DFT results

Compound & Case & Method & Remark & Result \\
\hline
β-Si$_{3}$N$_{4}$(0001) (NH$_{2}$: 6.0 nm⁻², NH: 6.0 nm⁻²) & etch step (*N)2(*NH)Si(OCH3) + HF(g) → (*N)2(*NH)SiF + CH3OH(g) (HF replacing OCH3), 1.50 nm² supercell & HSE06-D3(BJ)//r²SCAN+rVV10 with a CCSD(T) cluster correction & r2SCAN+rVV10 missed its lab check on barriers & activation barrier (from the adsorbed state) 2.10 eV; transition-state energy (relative to the separated reactants) 1.49 eV; reverse barrier (from the adsorbed products) 2.31 eV \\
bare Si(100), with buckled dimers (p(2×2)) & etch step SF6(g) → 3 F (each on 1 Si) + SF3 (on 1 Si) (SF6 breaking its S-F bond), 1.18 nm² cell & HSE06-D3(BJ)//r²SCAN+rVV10 & not checked against measurements & activation barrier (from the adsorbed state) 0.71 eV; transition-state energy (relative to the separated reactants) 0.44 eV; reverse barrier 8.57 eV; overall barrier (largest rise from any state to a later one) 0.71 eV \\
amorphous SiO2 of ordinary density, built by bond switching & reaction Si-O + H2O → Si-OH + H-O of one molecule with one Si-O bond, at the bond with the lowest transition state found & r²SCAN+rVV10 & barely checked against measurements; the glass is a bond-switching model; probably about 0.2 eV too low, to judge by coupled cluster on molecules; the attacked bond doesn't fully break & activation barrier (from the molecule's lowest state beside the bond) 0.89 eV \\
amorphous Al$_{2}$O$_{3}$ surface with an OH density of 7.2 nm⁻² & reaction HfCpCl3 → Hf(C5H5)Cl2* + Cl* (with one of the surface's OH pulled off it and onto the Hf in the product's settled form; HfCpCl3 = trichloro(cyclopentadienyl)hafnium), 1.11 nm² surface unit cell & HSE06-D3(BJ)//r²SCAN+rVV10 & r2SCAN+rVV10 missed its lab check on barriers; includes a surface proton's move; one patch of a glass that a learned potential made; other bonds change too; the saddle may be that of another motion; the slab has a lower form & activation barrier (from the adsorbed state) 0.95 eV \\
otherwise H-passivated Si(001)-2×1 surface with rebonded SB steps & reaction Ge2H6(g) → GeH3* + GeH3* (dissociative adsorption; GeH3 goes to the Ge atom and GeH3 to the Si atom) at two neighbouring rebonded atoms at a step's foot (bare Si and bare Ge), surface cell area 4.73 nm² & r²SCAN+rVV10 & this method missed its lab check on barriers & activation barrier (from the adsorbed state) 0.56 eV; transition-state energy (relative to the separated reactants) -0.05 eV \\
hydroxylated (-111) surface of monoclinic HfO$_{2}$, bearing 2.3 terminal and 2.3 bridging OH groups per square nanometre & reaction O-H* + MoCl5 → O-MoCl4* + HCl (first ligand exchange), surface cell area 1.31 nm² & RPBE//r²SCAN+rVV10 & r2SCAN+rVV10 missed its lab check on barriers; a higher saddle may lie on the way; a lower path may exist; no saddle was found; other bonds change too & activation barrier (from the start of the path) 0.54 eV \\
clean (100) surface of TiN & reaction acetone → C3H6O* (in which its C bonds to the surface's N), 1.16 nm² surface unit cell & r²SCAN+rVV10 & this method missed its lab check on barriers & activation barrier (from the adsorbed state) 0.76 eV; transition-state energy (relative to the separated reactants) -0.56 eV \\